Calculated properties

| crystal | symmetry | functional | result |
|---|---|---|---|
| GdRh | Pm-3m, no. 221 | r2SCAN | Bader partial charge averaged over Gd sites 1.43 e; Bader partial charge averaged over Rh sites -1.43 e |
| Br2HY | R3m, no. 160 | r2SCAN+rVV10 | Bader partial charge averaged over Y sites 2.01 e; Bader partial charge averaged over H sites -0.64 e; Bader partial charge averaged over Br sites -0.68 e |
| Al2CCoNb3 | Fd-3m, no. 227 | r2SCAN | Bader partial charge averaged over Nb sites 1.00 e; Bader partial charge averaged over Co sites -2.80 e; Bader partial charge averaged over Al sites 0.88 e; Bader partial charge averaged over C sites -1.96 e |
| Au17La2 | R-3m, no. 166 | r2SCAN | Bader partial charge averaged over La sites 1.84 e; Bader partial charge averaged over Au sites -0.22 e |
| CaCl6InNp | P-31c, no. 163 | r2SCAN+U | Bader partial charge averaged over Ca sites 1.60 e; Bader partial charge averaged over In sites 0.85 e; Bader partial charge averaged over Np sites 2.12 e; Bader partial charge averaged over Cl sites -0.76 e |
| Ag2BF6 | Pmc2_1, no. 26 | r2SCAN | Bader partial charge averaged over Ag sites 1.08 e; Bader partial charge averaged over B sites 2.52 e; Bader partial charge averaged over F sites -0.78 e |
| Au4GaSn5 | Immm, no. 71 | r2SCAN | Bader partial charge averaged over Au sites -0.93 e; Bader partial charge averaged over Ga sites 0.58 e; Bader partial charge averaged over Sn sites 0.63 e |
| Sr3BiS4 | I4/mmm | r2SCAN+rVV10 | Bader partial charge averaged over Sr sites 1.53 e; Bader partial charge averaged over Bi sites 0.82 e; Bader partial charge averaged over S sites -1.35 e |